DFT results

At the vdW-DF2 level, the Zr4AsN2S (11-20) surface (P-6m2) (5.1 Å thick film) (remark: doubtful: it includes the strain energy of another functional's geometry) shows an E_surf of 1.28 J/m².
At the SCAN+rVV10 level, the (110) face of rubidium lanthanum osmium oxide (Rb2LaOsO6) (Fm-3m) (12.1 Å thick film) (remark: doubtful: it includes the strain energy of another functional's geometry) shows an E_surf of 0.97 J/m².
According to HSE06, the (100) surface of RuPtNi2 (I-4m2) (3.6 Å film) (remark: doubtful: it includes the strain energy of another functional's geometry) has an E_surf of 1.49 J/m².
According to PBEsol, the Cd4SnS4Se (11-20) surface (R3m) (5.8 Å thick film) (remark: doubtful: the cell's symmetry or starting geometry may have kept it from a lower structure) has an E_surf of 0.66 J/m².
At the PBEsol level, the (100) face of tantalum molybdenum silicide (TaMoSi) (Pnma) (13.6 Å thick film) shows an E_surf of 3.31 J/m².
At the r2SCAN+D3(BJ) level, the (11-20) face of magnesium lead sulfide (Mg2PbS3) (P-3m1) (7.6 Å thick film) (remark: doubtful: it includes the strain energy of another functional's geometry) shows an E_surf of 0.75 J/m².
According to LDA, the B2 TiRu (110) surface (6.5 Å thick film) (remark: doubtful: it includes the strain energy of another functional's geometry) has an E_surf of 3.11 J/m².
At the PBEsol level, the BaTeI (010) surface (Immm) (6.5 Å thick film) shows an E_surf of 0.12 J/m².
At the r2SCAN level, the intermetallic YNi2CuGa4 (11-20) surface (R-3m) (10.1 Å thick film) shows an E_surf of 1.26 J/m².
At the PBEsol level, the ordered Mg0.5Zn0.5Sc (110) surface (Fm-3m) (7.3 Å thick film) shows an E_surf of 1.23 J/m².
At the PBEsol level, the YCuOSe (100) surface (P4/nmm) (5.8 Å thick film) shows an E_surf of 1.00 J/m².
At the HSE06 level, the (001) surface of NbW6Mo5 (Immm) (6.7 Å film) (remark: doubtful: it includes the strain energy of another functional's geometry) shows an E_surf of 3.67 J/m².
According to r2SCAN+rVV10, the (100) face of nickel gallium silicide (Ni5Ga2Si) (I4/mmm) (9.1 Å thick film) (remark: doubtful: it includes the strain energy of another functional's geometry) has an E_surf of 2.06 J/m².
At the r2SCAN level, the (11-20) face of CsIF6 (cesium hexafluoroiodate(V)) (R-3) (4.1 Å thick film) shows an E_surf of 0.11 J/m².
At the r2SCAN+SOC level, the intermetallic AuAgIn (110) surface (I4mm) (15.2 Å thick film) (remark: doubtful: it includes the strain energy of another functional's geometry) shows an E_surf of 0.50 J/m².
According to r2SCAN, the intermetallic FeCo4 (0001) surface (R-3m) (8.0 Å thick film) (remark: doubtful: it includes the strain energy of another functional's geometry) has an E_surf of 2.82 J/m².
According to MACE-MPA-0 (machine-learned potential), the intermetallic Pt3Ni4 (010) surface (Immm) (8.9 Å thick film) has an E_surf of 2.19 J/m².
According to LDA, the intermetallic MnAu3 (100) surface (I4/mmm) (4.0 Å thick film) (remark: doubtful: it includes the strain energy of another functional's geometry) has an E_surf of 1.89 J/m².
At the r2SCAN level, the (0001) surface of Ni2AgSn4 (R-3m) (8.8 Å film) shows an E_surf of 0.88 J/m².
According to r2SCAN, the (100) surface of Co3Si (I4/mmm) (5.3 Å film) (remark: doubtful: it includes the strain energy of another functional's geometry) has an E_surf of 2.17 J/m².
At the LDA level, the trigonal lithium hexafluorozirconate (10-11) surface (9.5 Å thick film) (remark: doubtful: it includes the strain energy of another functional's geometry) shows an E_surf of 0.62 J/m².
According to PBEsol, the intermetallic V4Rh (010) surface (C2/m) (6.2 Å thick film) has an E_surf of 2.92 J/m².
According to LDA, the intermetallic ScHf4Rh5 (110) surface (P4/mmm) (6.9 Å thick film) (remark: doubtful: it includes the strain energy of another functional's geometry) has an E_surf of 2.02 J/m².
At the TPSS level, the corundum-type indium(III) sulfide (11-20) surface (13.1 Å thick film) (remark: doubtful: it includes the strain energy of another functional's geometry) shows an E_surf of 0.45 J/m².